First-principles data

r2SCAN predicts that an In atom (bonded to 6 O at 2.08 to 2.37 Å) in amorphous In-Ga-Zn-O (In:Ga:Zn = 3:1:2) (defect-free, quenched sample 2) (remark: such values missed their lab check, which had only other elements; a learned potential made the glass) has a ¹¹⁵In nuclear quadrupole coupling constant (C_Q) of 177 MHz and a η_Q of 0.33. a collision-limit estimate on ωB97M-V//PBE0-D3(BJ) predicts that the gas-phase reaction SiH3(OH) → SiH2(OH) + H (remark: not checked against measurements) has an upper limit of log10 k∞ (k∞ in s⁻¹) at 200 °C of -26.0, an upper limit of log10 k∞ (k∞ in s⁻¹) at 300 °C of -18.5 and an upper limit of log10 k∞ (k∞ in s⁻¹) at 400 °C of -13.2. ωB97M-V//ωB97X-D3(BJ) predicts that gaseous SnH2 (name: tin dihydride) has a Sn(5p) character of the hole left by vertical ionisation of 54 %, a H(1s) character of the hole left by vertical ionisation of 22 %, a Sn(5s) character of the hole left by vertical ionisation of 22 % and a r.m.s. radius of the orbital that loses an electron on vertical ionisation of 1.8 angstrom. LC-ωPBE-D3(BJ)/SMD//B3LYP-D4 predicts that the aqueous oxidation of the Si-Ge bond of Si(SiH3)2(OH)-GeH3 (a cluster model of SiGe) by H2O2 (3 further explicit waters, etchant at 1 mol/L, multistep oxidation) (remark: this method missed its lab check; the change with temperature is unreliable; ωB97M-V's barriers for Ge and SiGe are far above those from measured etch rates) has a log10 of the per-bond transition state theory rate in s⁻¹ at 80 °C in 1 M etchant of -5.0. PBEsol predicts that a single Mo adatom on Cu(111) with Ru in a quarter of its top layer (remark: the added element's arrangement is assumed) has a distance to the closest Cu atom at the transition state for the easiest surface hop of 2.25 angstrom, an adatom height at the transition state of the easiest hop, relative to the clean surface's outermost atom of 1.43 angstrom, a Bader charge at the saddle point of the lowest-barrier hop of 0.53 e and an adatom spin moment magnitude (Hirshfeld) at the lowest-barrier hopping saddle point of 0.89 Bohr magnetons. r2SCAN with spin–orbit coupling gives Ga4NiY [Cmcm] (r2SCAN structure, axes a < c < b) a ⟨v_F⟩ of 7.47 ×10⁵ m/s. r2SCAN+rVV10 gives wurtzite GaN co-doped with Mg (25% of cation sites) and Si (25% of cation sites) (stress-free, one quasi-random Ga24Mg12Si12N48 cell) a mean Born effective charge of N, ⊥ c of -2.57 e and a mean transverse (Born) effective charge Z*_T of N for displacement and polarization along c of -2.68 e. ωB97X-D3(BJ) predicts that gaseous SiH(NH2) (name: amidohydridosilicon) has a Si–H distance (center to ligand) of 1.527 angstrom, a r(Si-N) of 1.708 angstrom and a H-Si-N bond angle of 95 degrees. transition-state theory on rev-vdW-DF2//r2SCAN+rVV10 (no better than guessing on published processes) gives the initial uptake of tricarbonyl(2,3-dimethylbutadiene)ruthenium after the inhibitor 3-hexyne (100 Pa; a layer with a one-molecule gap in each cell wherever it stays) on bare Ru(0001) vs. methylated a-SiO2 as a SiOCH model (2.8 nm⁻² Si-CH3, 1.4 nm⁻² OH) (precursor at 10 Pa) (remark: this method missed its lab check on sticking probabilities; first steps on ideal surfaces, not a film's selectivity; one patch of a glass that a learned potential made; the slab may have a lower form; this approach missed its lab check on selectivity; uptake on Ru(0001) is rough; uptake on SiOCH may be too low) a log10 of the uptake rate ratio of Ru(0001) to SiOCH at 150 °C of -4.6. HSE06-D3(BJ)//r2SCAN+rVV10 predicts that the reaction 2 N (adatoms) → N2(g) (desorption of a group V dimer) at two adatoms in neighbouring hollows (bare N and bare N) on clean GaN(0001) with N adatoms (not counting the cost of moving one adatom there from the 2×2 pattern, 1.05 nm² cell) (remark: not checked against measurements) has a net reaction energy to the desorbed, separated products of 0.13 eV. r2SCAN+rVV10 gives MeOH adsorbed on hydroxylated monoclinic HfO2(-111), with 2.3 terminal OH and 2.3 bridging OH per nm² (coverage 0.76 per nm², intact) (remark: not checked against measurements) an adsorption energy, negative when adsorption is favourable of -1.45 eV. transition-state theory on rev-vdW-DF2//r2SCAN+rVV10 gives the reaction O-H* + Mo(PhEt)2 → O-Mo(PhEt)(PhEt·H)* (Mo(PhEt)2 = bis(ethylbenzene)molybdenum) on methylated amorphous SiO2 with 2.8 Si-CH3/nm² and 1.4 OH/nm² (model of SiOCH) (1.45 nm² cell, gas at 10 Pa) (remark: this method missed its lab check on sticking probabilities; a lower path may exist; one patch of a glass that a learned potential made; the product can fall back, so it assumes a further step that takes 1 s; the saddle may be that of another motion; the slab may have a lower form) a log10(r_net / s⁻¹) per site at 150 °C, competing reactions neglected of -11.2, a log10(r_net / s⁻¹) per site at 250 °C, competing reactions neglected of -12.0, a log10(r_net / s⁻¹) per site at 350 °C, competing reactions neglected of -12.5 and a log10(r_net / s⁻¹) per site at 450 °C, competing reactions neglected of -12.9. scalar-relativistic r2SCAN gives a two-atom system of uncharged K and Sb in free space (lowest electronic state found, relative to the separate atoms) (remark: not checked against measurements) an energy relative to the separated atoms at R = 0.25 Å of 10033.4 eV, an energy relative to the separated atoms at R = 0.3 Å of 6632.4 eV, an energy relative to the separated atoms at R = 0.35 Å of 4475.6 eV, an energy relative to the separated atoms at R = 0.4 Å of 3145.2 eV, an energy relative to the separated atoms at R = 0.45 Å of 2287.3 eV and an energy relative to the separated atoms at R = 0.5 Å of 1714.6 eV. r2SCAN gives a Zn atom (bonded to 5 O; 2.45 Å from the defect) at interstitial H (charge -1; as a hydroxyl; nearest metals Zn at 2.3 Å, Zn at 2.5 Å, Zn at 2.6 Å, In at 2.9 Å and Zn at 2.9 Å) in amorphous In-Ga-Zn oxide (In:Ga:Zn = 1:1:2) (remark: not checked against measurements; a learned potential made the glass; it may ionize in a larger cell; metals trap two of the electrons, and in HSE06 such forms are almost never as stable as charge +1; includes a lasting rearrangement of the glass; without the cell's charged background, about 0.2 eV higher per unit of positive charge; with the core hole its sign may differ) a Zn 1s BE shift (initial state only) vs. mean Zn BE of the defect-free film of 0.27 eV and an initial-state Zn 1s core-level shift (CLS) from the same atom's binding energy in the pristine structure of 0.20 eV. r2SCAN+rVV10 gives SiH4 adsorbate on the (110) face of chlorinated rutile TiO2, 2.6 terminal Cl/nm² and 2.6 bridging Cl/nm² (coverage 0.87 per nm², intact) (remark: at best metastable, as a reacted form is lower in r2SCAN+rVV10) a Bader net charge on the adsorbed molecule or its fragments of 0.06 e and an E_vac(after adsorption) − E_vac(before adsorption) of -0.30 eV. LC-ωPBE-D3(BJ)/SMD//B3LYP-D4 gives the aqueous cleavage of the Ge-S bond of Ge(OH)3-SGeH3 (a cluster model of sulfur-passivated germanium) by HF2⁻ (3 further explicit waters, etchant at 1 mol/L, associative path) (remark: this method missed its lab check) a largest free energy barrier at 25 °C measured from the reactants or any preceding minimum of 69.9 kJ/mol and a log10 of the per-bond transition state theory rate in s⁻¹ at 25 °C in 1 M etchant of 0.6. HSE06 + transition-state theory with r2SCAN prefactors predicts that V_O defect in amorphous In-Ga-Zn oxide, In/Ga/Zn = 1/4/1 (174-atom sample no. 8) (remark: a learned potential made the glass; not checked against measurements) has a lg(D / cm² s⁻¹) at 100 °C, Fermi level at E_C, with trapping at charge 0 of -20.9, a lg(D / cm² s⁻¹) at 200 °C, Fermi level at E_C, with trapping at charge 0 of -16.6, a lg(D / cm² s⁻¹) at 300 °C, Fermi level at E_C, with trapping at charge 0 of -13.7 and a lg(D / cm² s⁻¹) at 400 °C, Fermi level at E_C, with trapping at charge 0 of -11.7. rev-vdW-DF2 gives AlHF adsorbed on Al-terminated Al3Ti(110) a nearest surface Ti distance from adsorbate Al of 2.67 angstrom, a d_min(Al_ads-Al_surf) of 2.81 angstrom, a nearest surface Al distance from adsorbate F of 1.89 angstrom, an intra-adsorbate Al–F bond length of 1.88 angstrom and an intra-adsorbate Al–H bond length of 1.60 angstrom. ωB97M-V//ωB97X-D3(BJ) predicts that the gas-phase dissociative ionization e⁻ + COF2 → FCO⁺ + F + 2 e⁻ (remark: not checked against measurements) has a thermodynamic threshold energy at 0 K of 14.56 eV. PBEsol + transition-state theory with r2SCAN vibrations gives ZrSi2 [Cmcm] (0.2 at.% excess Si) (remark: the same calculation in r2SCAN missed its lab check on diffusion in compounds; a lower path may exist) a -d ln D/d(1/k_BT) at 300 °C, D being the net-transport (not tracer) diffusivity of Si along a of 3.06 eV, a lg D of Si parallel to a at 100 °C, mass-transport diffusivity rather than tracer diffusivity, D in cm² s⁻¹ of -40.8, a lg D of Si parallel to a at 300 °C, mass-transport diffusivity rather than tracer diffusivity, D in cm² s⁻¹ of -26.4 and a lg D of Si parallel to a at 400 °C, mass-transport diffusivity rather than tracer diffusivity, D in cm² s⁻¹ of -22.4. HSE06 gives a Mo_{i} center in corundum-type gallium sesquioxide (remark: a lower state may be missing; less sure for a partly filled d or f shell; an unsure finite-size correction; the host's gap may be too narrow; the guest may have taken a host atom's site; this method missed its lab check) a (6+/5+) CTL above the VBM of 1.29 eV and a (6+/5+) CTL below the CBM of 3.35 eV. r2SCAN+rVV10 predicts that a t-ZrO2 (101) slab in vacuum (P42/nmc, 8 cation layers) (indexed on a 3.6 × 3.6 × 5.2 Å cell, bare) (remark: this method missed its lab check) has a cation layer 1–2 spacing change vs. bulk (layer 1 at surface, avg. of both sides) of -1.8 %, a cation layer 2–3 spacing change vs. bulk (layer 1 at surface, avg. of both sides) of -0.2 %, a cation layer 3–4 spacing change vs. bulk (layer 1 at surface, avg. of both sides) of -0.2 % and a cation layer 4–5 spacing change vs. bulk (layer 1 at surface, avg. of both sides) of -0.1 %. vdW-DF2 gives AlMe2(OiPr) adsorbed on bare TiN(100) (coverage 0.86 per nm², intact) a minimum O-Ti distance between adsorbate O and surface Ti of 2.14 angstrom. PBEsol on r2SCAN+rVV10 geometries predicts that a free-standing (011) film of 8 cation layers cut from polar orthorhombic (Pca21) Hf0.5Zr0.5O2 (polar axis c, Hf and Zr in alternate planes, with 2 × (O replaced by 2 F) on each face per 37 Å² cell) (remark: not checked against measurements; includes the effect of the field from its faces' net charge; rough, as the bare film leaves this phase) has a ΔE_rxn per O exchanged for 2 F (clean-slab reference, HF consumed, H2O formed, negative if favored) of -1.768 eV.